DFT results

half-Heusler NiYSb, electrons by r²SCAN with spin–orbit coupling (remark: The undoped crystal's own electrons and holes change the coefficient by 10 μV/K or more up to 10¹⁹ per cm³ at 600 K and up to 10²⁰ at 900 K, and the second set's often at heavier doping and lower temperature too. Those values, of which some even have their sign reversed, hang on the gap, and on giving electrons and holes the same relaxation time. HSE06 gives these bands a gap of 0.39 eV) => Seebeck coefficient at 900 K (doping 1e+18 per cm³) 13 μV/K, Seebeck coefficient at 900 K (doping 1e+19 per cm³) -58 μV/K, Seebeck coefficient at 900 K (doping 1e+20 per cm³) -292 μV/K, Seebeck coefficient at 900 K (doping 1e+21 per cm³) -150 μV/K
monoclinic Ge4Te3S in P2/c, electrons by r²SCAN with spin–orbit coupling (remark: The undoped crystal's own electrons and holes change the coefficient by 10 μV/K or more up to 10¹⁹ per cm³ at 600 K and up to 10²⁰ at 900 K, and the second set's often at heavier doping and lower temperature too. Those values, of which some even have their sign reversed, hang on the gap, and on giving electrons and holes the same relaxation time. r2SCAN usually makes a gap too narrow. HSE06 gives these bands a gap of 0.65 eV) => highest power factor over relaxation time (300 K) 33 ×10¹⁰ W/(m K² s), highest power factor over relaxation time (600 K) 99 ×10¹⁰ W/(m K² s), highest power factor over relaxation time (900 K) 160 ×10¹⁰ W/(m K² s)
monoclinic SnYF7 in P21 by r2SCAN => electron Frohlich coupling 4.78, electron polaron binding 248 meV, electron polaron mass 2.9 m_e, mean longitudinal polar phonon 48 meV
Mg2TeSe in I-42d by r²SCAN+rVV10 and r²SCAN => electron Frohlich coupling 0.602, electron polaron binding 24 meV, electron polaron mass 0.22 m_e, hole Frohlich coupling 1.47, hole polaron binding 59 meV, mean longitudinal polar phonon 39 meV
monoclinic GeSiSe3 in C2/m, electrons by r²SCAN with spin–orbit coupling (remark: The undoped crystal's own electrons and holes change the coefficient by 10 μV/K or more up to 10¹⁸ per cm³ at 900 K, and the second set's often at heavier doping and lower temperature too. Those values hang on the gap, and on giving electrons and holes the same relaxation time. r2SCAN usually makes a gap too narrow. HSE06 gives these bands a gap of 1.55 eV) => highest power factor over relaxation time (with a coefficient of at least 100 microvolt per K, 300 K) 5.0 ×10¹⁰ W/(m K² s), highest power factor over relaxation time (with a coefficient of at least 100 microvolt per K, 600 K) 14 ×10¹⁰ W/(m K² s)
orthorhombic HfScCuS4 in Imma, electrons by r²SCAN with spin–orbit coupling (remark: The undoped crystal's own electrons and holes change the coefficient by 10 μV/K or more up to 10¹⁸ per cm³ at 300 K, up to 10¹⁹ at 600 K and up to 10¹⁹ at 900 K, and the second set's often at heavier doping and lower temperature too. Those values hang on the gap, and on giving electrons and holes the same relaxation time. r2SCAN usually makes a gap too narrow. HSE06 gives these bands a gap of 0.89 eV) => highest power factor over relaxation time (300 K) 2.1 ×10¹⁰ W/(m K² s), highest power factor over relaxation time (600 K) 11 ×10¹⁰ W/(m K² s), highest power factor over relaxation time (900 K) 26 ×10¹⁰ W/(m K² s)
ZnNi9O10 in P-1, at 300 K by r²SCAN+U => lattice thermal conductivity (a) 21 W/(m K), lattice thermal conductivity (b) 22 W/(m K), lattice thermal conductivity (c) 20 W/(m K)
hexagonal WPr3O6Cl3 in P63/m by r2SCAN => static permittivity 16.0